DFT results

Q: What does r²SCAN give for a slab cut parallel to the (001) plane of Ni4Au2Sn7 (roughly 8 angstroms thick, using the ordered phase's crystallographic axes, outermost tin atoms replaced by lead)?
A: The density of states within about 0.2 eV of the Fermi level is 0.580 states/eV per atom.

Task: estimate the r²SCAN result for Nb incorporated on the Ti sublattice (15-fold site) in Ti5Si3 (space group P6_3/mcm) (dopant: Nb, 5%).
Answer: lattice constant a 7.456 Å, lattice constant c 5.108 Å, mean distance from the doped site to its 15 nearest neighbours 2.999 Å and change in volume per atom 0.086 %

Task: estimate the r²SCAN result for a neutral Ti-on-Ge antisite in Ti3Ge (space group Pm-3n) (32-atom cell).
Answer: mean outward shift of the defect site's first shell of neighbours -0.011 Å and largest shift of a host atom 0.062 Å

Task: estimate the HISS result for a (010) film of La2OS2 (about 8 Å thick (on the ordered crystal's own axes), with Se for the outermost S).
Answer: theoretical band gap 2.8 eV

Q: What does GGA-PBEsol give for Cu2Ga4P2Se3S (space group C2)?
A: The transverse speed of sound in a polycrystal is 2.736 km/s and the elastic Debye temperature is 332.4 K.

Q: What does r²SCAN give for C incorporated on the N sublattice (next to 3 Hf and 3 Zr) in Hf3Zr4TiN8 (space group R-3m) (on 1 of 16 sublattice sites)?
A: The density of states within about 0.4 eV of the Fermi level is 0.327 states/eV per atom.

Q: What does optPBE-vdW give for a neutral Ge-on-Sn antisite (site 4 of 7) in Sn7Ge9 (space group P1) (32-atom cell)?
A: The theoretical gap between filled and empty levels is 0.000 eV.

Q: What does r2SCAN+rVV10 give for the (10-10) YNi2In surface (space group P6_3/mmc) (11.3 Å thin film)?
A: The surface energy is 1.9 J/m2.